First-principles data

reaction CoCp(CO)* → Co(Cp)* + CO* on Co/Si-terminated CoSi(100) by rev-vdW-DF2 -> breaking Co-C bond distance at the TS 2.27 Å, imaginary frequency of the transition state (magnitude, rigid slab) 88 1/cm, net charge on the adsorbate at the saddle point (Bader partitioning) -0.61 e, ZPE(TS) − ZPE(reactant state) -0.03 eV
the reaction Co(Cp)* → Co* + (Cp)* on Co(0001) by rev-vdW-DF2 (remark: the saddle has no imaginary mode on a rigid slab) -> breaking Co-C bond distance at the TS 2.63 Å, net charge on the adsorbate at the saddle point (Bader partitioning) -0.45 e, ZPE(TS) − ZPE(reactant state) -0.11 eV